DFT results

ScAl (Pm-3m), Sn on Sc's site, rich limits set by the pure elements or spontaneous vacancies, ignoring other compounds by r²SCAN (remark: not checked against measurements; may not be converged with the cell's size) -> defect formation energy of dissolved Sn, Sc-rich chemical potentials, bulk Sn reference 1.58 eV, defect formation energy of dissolved Sn, Al-rich chemical potentials, bulk Sn reference 0.60 eV
TiSi (Pnma), Mg_{i} center by r²SCAN (remark: not checked against measurements; it pushes an atom of Si off its site) -> dissolution energy of Mg, referenced to bulk Mg 5.70 eV
TiSi2 (Cmcm), Mg_{Si} center, the lowest of the inequivalent sites by PBEsol on r2SCAN geometries (remark: not checked against measurements) -> solution energy of Mg relative to bulk Mg and bulk Si 0.99 eV
Ta5N6 (P63/mcm), Pt_{i} center by optB86b-vdW on r2SCAN geometries (remark: not checked against measurements) -> dissolution energy of Pt, referenced to bulk Pt 5.29 eV